Calculated properties

| crystal | space group | case | functional | theoretical band gap E_g [eV] |
|---|---|---|---|---|
| Rb3SeF | Pm-3m | - | r2SCAN+D3(BJ) | 2.69 |
| GeSn4C | No. 8 | - | DFT (LDA) | 0.00 |
| Al5P3As2 | Imm2 | at 2 GPa | r2SCAN+D3(BJ) | 1.75 |
| TiMo2Co | No. 44 | - | DFT-HSE06 | 0.00 |